Computed values

Sr2Rh4NiSb3 (space group C222, no. 21), Pt on the Rh site (PtRh) (site 2 of 3), 1-in-12 replacement | r²SCAN | substitution energy: 0.13 eV
HgSb2S2Cl2 (space group C2/m, no. 12) | r²SCAN | volume: 28.4 Å³ per atom
ScTa2Ga4(101) (space group I4/mmm, no. 139), 12.6-Å-thick slab | r2SCAN-L | computed band gap: 0.00 eV
H4MnS2Cl2 (space group C2/m, no. 12) | rev-vdW-DF2 | computed band gap: 1.30 eV
Sc3CuCd3Si2 (space group P-62m, no. 189) | WC | density of states within about 0.4 eV of the Fermi level: 0.411 states/eV per atom
Sc4TiN5(110) (space group I4/mmm, no. 139), 6.6-Å-thick slab | optB88-vdW (remark: doubtful: it includes the strain energy of another functional's geometry) | surface energy: 1.50 J/m²
CaLaTi2O6 (space group R32, no. 155), neutral Ca on the La site (CaLa), 40 atoms/cell | r²SCAN | density of states within about 0.4 eV of the Fermi level: 0.253 states/eV per atom
RuRh8 (space group I4/mmm) | TM (remark: doubtful: it includes the strain energy of another functional's geometry) | energy of formation: 0.00 eV per atom